Simulation summary

Formula	Symmetry	System	Theory	Remark	Result
Pb4SnCGe4	I-4m2	-	DFT-HSE06	-	calculated E_g 0.00 eV
Sn3PtS3Se5	P3m1	-	v2-sregTM	-	calculated E_g 0.42 eV
SrRu2GeAs	Fmm2	Fmm2 order	PET-OMAD-S (machine-learned potential)	-	V/N 18.7 Å^3/atom
CH4N2S	P21212	-	optB88-vdW	-	electron effective mass m* 1.27 m0
ordered MnGa0.2Al0.8	P4/mmm	-	r2SCAN+SOC	-	N(E) within ~0.2 eV of E_F 0.525 states/eV per atom; largest single-site spin moment (m_max) 3.346 μ_B; maximum absolute local orbital moment 0.013 μ_B
iron silicide Fe3Si2	R-3m	(0001) in-plane biaxial strain of -0.75%	DFT-PBEsol	-	lattice parameter along the a axis 4.797 Å; lattice parameter c 18.01 Å; D_calc 6.210 g cm⁻³; average distance from each atom to its closest neighbor 2.367 Å; smallest first-neighbour distance of silicon 2.357 Å; longest Si bond length in the first coordination shell 2.446 Å
intermetallic CrPd3	I4/mmm	-	SevenNet-l3i5 (machine-learned potential)	-	V/N 15.0 Å^3/atom
intermetallic La3Zn2In4	C2/m	-	SevenNet-0 (machine-learned potential)	-	ΔE_f -0.51 eV/atom
Pb4Po3Te	Pm-3m	-	DFT-r2SCAN	-	K_0 40 GPa
Ta5CN4	R-3m	under 4.5 GPa pressure	DFT-PBEsol	-	V/N 10.5 Å^3/atom
niobium silicide Nb3Si2	P4/mbm	(100) in-plane biaxial strain of -1.6%	MS1	-	N(E) within ~0.2 eV of E_F 0.629 states/eV per atom
La3LuSc2O9	P3m1	-3% biaxial strain in the (0001) plane, other dimensions held	DFT-HSE06	-	calculated E_g 4.51 eV
Na2PtC6N6	P-31m	+1.5% biaxial strain in the (0001) plane	DFT-r2SCAN	doubtful	electron effective mass m* 3.59 m0
ruthenium oxide RuO4	C2/c	under uniaxial strain of +1.5% in the [100] direction	TASK	-	median optical excitation energy 4.822 eV
HgCd5SSe5	P3m1	-	PET-MAD-S 1.6 (machine-learned potential)	-	C44 13.71 GPa; Poisson's ratio from the Hill-averaged bulk and shear moduli 0.351; polycrystalline longitudinal elastic wave velocity v_l 3.495 km s⁻¹; polycrystalline shear wave velocity 1.673 km s⁻¹; θ_D^el 183.6 K
Pt3Al	Pm-3m	-0.8% biaxial strain in the (110) plane	DFT-HSE06	-	N(E) within ~0.2 eV of E_F 0.493 states/eV per atom; average band velocity magnitude at E_F 5.344 10⁵ m/s; total energy per atom referenced to zero strain 2.100 meV atom⁻¹; average in-plane stress (σ_xx + σ_yy)/2 (tensile > 0) -3.321 GPa